intermetallic Fe3Ga2 (R-3m) was studied in DFT-r2SCAN, where its net magnetic moment μ equals 1.31 μ_B/atom.

Sr12As6N (R-3) was studied in r2SCAN+rVV10, where its N quadrupolar coupling constant C_Q (absolute value) equals 0.049 MHz and its highest ν_NQR(N) equals 0.037 MHz.

intermetallic CaMg2Au (Cmcm) was studied in DFT-r2SCAN, where its absorptive part of the interband relative permittivity at 0.5 eV equals 112, its absorptive part of the interband relative permittivity at 0.75 eV equals 48, its absorptive part of the interband relative permittivity at 1 eV equals 31, its absorptive part of the interband relative permittivity at 1.25 eV equals 21, its absorptive part of the interband relative permittivity at 1.5 eV equals 15 and its absorptive part of the interband relative permittivity at 2 eV equals 11.

Within r2SCAN+rVV10 shifted to the HSE06 gap, CsBaPuCl6 (P-31c) is found to have a refractive index extrapolated to infinite wavelength of 1.57, a high-frequency dielectric constant ε_∞ of 2.47, a RI at 589 nm of 1.59, a birefringence in the long-wavelength limit of 0.029, a birefringence at 589 nm of 0.031 and a V_d of 55.

Within DFT-r2SCAN, Sr2Pt4Al3Ge (strontium platinum aluminum germanide) (P-4m2) is found to have a color coordinate L* of 85, an a* coordinate in CIELAB color space of -4, a CIE 1976 b* coordinate of 8 and a metric chroma C*_ab of 9.

Measurements on CaMn2O4 (marokite, Pbcm) find a density of 4.64 g/cm³ (single crystal). Within r2SCAN+U, CaMn2O4 (calcium manganese oxide) (Cmcm) is found to have a formation energy relative to the convex hull of 47 meV/atom and a mass density of 4.75 g/cm³.

intermetallic Zr3PdZn2 (P4/mmm) was studied in DFT-r2SCAN, where its ΔH_f equals -0.40 eV/atom.

Li2BeH4 (lithium beryllium hydride) (P21/c) was studied in DFT-HSE06, where its theoretical bandgap equals 5.66 eV.

Cs2NaCrCl6 (P-3m1) was studied in r2SCAN+U+rVV10 shifted to the HSE06 gap, where its refractive index extrapolated to infinite wavelength equals 1.73, its high-frequency dielectric constant ε_∞ equals 3.00, its RI at 589 nm equals 1.76, its birefringence in the long-wavelength limit equals 0.007, its birefringence at 589 nm equals 0.008 and its V_d equals 31.

Within GW (G0W0@r2SCAN), ZnBeO2 (zinc beryllium oxide) (I-42d) is found to have a theoretical lowest direct bandgap of 5.48 eV, a VBM quasiparticle weight Z of 0.79, a QP weight at the CBM of 0.84, a theoretical band gap with SOC of 5.48 eV and a theoretical min. direct gap (incl. SOC) of 5.48 eV.

Within DFT-r2SCAN, CaTa4O11 (calcium tantalum oxide) (P6322) is found to have a K_0 of 189 GPa.

La3PSe2 (P-3m1) was studied in r2SCAN+rVV10, where its absorptive part of the interband relative permittivity at 3 eV equals 4.0 and its absorptive part of the interband relative permittivity at 5 eV equals 6.2.

Cs3ThI7 (cesium thorium iodide) (Cm) was studied in r2SCAN+rVV10, where its formation energy relative to the convex hull equals 83 meV/atom, its cohesive energy equals 3.30 eV/atom, its mass density equals 4.41 g/cm³ and its formation energy with SOC equals -1.572 eV/atom.

Within DFT-r2SCAN, CaZn3Al4 (P4/mmm) is found to have an average interband dielectric loss factor ε″ over the 800–2500 nm band of 29.

Within DFT-r2SCAN, Zr4Fe4Si7 (zirconium iron silicide) (I4/mmm) is found to have an average volume of zirconium atoms by Bader partitioning of 13.9 Å³, an average volume of iron atoms by Bader partitioning of 11.9 Å³ and an average volume of silicon atoms by Bader partitioning of 15.9 Å³.

Within DFT-r2SCAN, NiRhSi (P4/nmm) is found to have a ρ × λ (worst axis) of 11.5 ×10⁻¹⁶ Ω m².